HISS run on Au2RbPSe4(010) surface [I222], 16.0 Å thick film finished: ionization potential (IP) = 6.05 eV
r2SCAN+D3(BJ) run on Pt2IrS6 [C2/m], free-standing 2D crystal, 1 layer thick finished: mean NN distance = 2.376 angstrom, height difference Δz between the highest and lowest atoms = 2.529 angstrom, a = 3.515 angstrom, unit cell dimension b = 18.34 angstrom
r2SCAN run on Sc2Ni3Si [P63/mmc], neutral Sc vacancy, 36-atom cell finished: mean density of states in a window of roughly ±0.4 eV centred on EF = 0.560 states/eV per atom
mBEEF run on Pt2IrY3Mg3 [P31m], neutral iridium interstitial, 27 atoms/cell finished: mean density of states in a window of roughly ±0.4 eV centred on EF = 0.575 states/eV per atom